Mn3ReO6 (0 1 0) surface in P21/c, No. 14, 10.5 Å thick | TASK (remark: not the ground state; doubtful) | EA: 4.65 eV
K3H2GeNO3 in P-1, No. 2, In substitutional on Ge, substituted fraction x = 1/4 | r²SCAN | total spin magnetic moment of the cell: 1 μ_B | maximum local spin moment: 0.503 μ_B
Zr3Co2Cu3 (10-10) surface in P-62m, No. 189, 17.0 Å thick | HSE | calculated bandgap: 0.00 eV
Rh3Ga, slab cut parallel to the (111) plane, roughly 13 Å in thickness, outermost Ga sites occupied by In | HSE | average DOS within approximately ±0.2 eV of the Fermi level: 0.648 states/eV per atom
Cr2NbMoN4 in P3m1 | GGA-PBEsol | cell parameter a: 2.781 Å | unit cell dimension c: 10.82 Å | theoretical density: 7.995 g cm⁻³ | ⟨dNN⟩: 2.072 Å | shortest interatomic distance: 2.019 Å
Ni6Zn2Ge (10-10) surface in P-62m, No. 189, 5.9 Å thick | r2SCAN+rVV10 | workfunction: 4.92 eV
Pd2In3 in P-3m1 | HISS (remark: doubtful) | average DOS within approximately ±0.4 eV of the Fermi level: 0.260 states/eV per atom
orthorhombic Cu2CdGeS4, Bi substitutional on Cd, substituted fraction x = 1/4 | HSE | calculated occupied-unoccupied gap: 0.896 eV | total spin magnetic moment of the cell: 1 μ_B | maximum local spin moment: 0.311 μ_B
Cd3HgZn4S8 in Pm, No. 6, neutral Hg-on-Zn antisite defect (site 3 of 4), 32 atoms per supercell, pure elements as reference | r2SCAN+SOC | formation energy: 1.32 eV
In3GaPSb3 (0 1 0) surface in Cm, No. 8, 8.8 Å thick | HSE | EA: 3.64 eV
hexagonal Sb2Te, Se substitutional on Te (3-fold site), dopant: Se, 16.7% | r2SCAN+D3(BJ) (remark: doubtful) | average DOS within approximately ±0.4 eV of the Fermi level: 0.158 states/eV per atom
BaLa2PdO5 in P4/mbm, No. 127, Fe substitutional on Pd, substituted fraction x = 1/4 | GGA-PBEsol | energy of substitution: -0.17 eV
SrAg2Bi2 in P4/nmm, No. 129 | r²SCAN | cell parameter a: 4.778 Å | unit cell dimension c: 12.44 Å | theoretical density: 8.434 g cm⁻³ | ⟨dNN⟩: 3.002 Å | shortest interatomic distance: 2.763 Å
Ca2Zn11CuGe4 in I4/mmm, No. 139 | GGA-PBEsol | V/N: 16.3 Å3/atom
Ca2Cu2AsSb (11-20) surface in P-6m2, No. 187, 8.6 Å thick | HSEsol | calculated Eg^dir: 1.228 eV
BaSrIn2Al2Te8 in P422 | r2SCAN+rVV10 (remark: doubtful: it includes the strain energy of another functional's geometry) | formation energy per atom: -0.97 eV/atom
HfNb2TiO8 in Imm2 | GGA-PBEsol (remark: without LO-TO splitting) | top zone-centre optical mode: 697 cm⁻¹
HfTiGe4 in Amm2, (010) surface, 5.6 Å film | GGA-PBEsol (remark: doubtful: the cells may differ in a second way, such as a distortion that only some of them made, so their differences needn't come from the stated change) | workfunction: 4.49 eV
RuAl5 in I4/mcm, No. 140, Si substitutional on Al (2-fold site), dopant: Si, 10% | DFT-LDA | average DOS within approximately ±0.4 eV of the Fermi level: 0.388 states/eV per atom
Cd4ZnTe5 in Cm, No. 8, neutral vacant Te site (site 1 of 5), simulation box of 30 atoms | DD-PBE0 | calculated largest gap near EF: 1.878 eV | calculated occupied-unoccupied gap: 1.878 eV [experiment: Cd0.8Zn0.2Te (alloy, F-43m): optical gap 1.57 eV (300 K, transmission cut-on energy, optical transmission)]
MoNi2Zn (1 1 0) surface in P4/mmm, No. 123, 5.6 Å thick | r2SCAN+rVV10 | workfunction: 4.64 eV
FePd3 in I4/mmm, (100) surface, 7.7 Å film | PET-OMat-S (machine-learned potential) | surface energy γ: 1.63 J/m^2
Zr4CN3 in P4/mmm, (110) surface, 6.9 Å film | r2SCAN+D3(BJ) | calculated bandgap: 0.00 eV
Sc4Rh2NiGa in R-3m, No. 166 | r²SCAN | cell parameter a: 4.568 Å | unit cell dimension c: 22.49 Å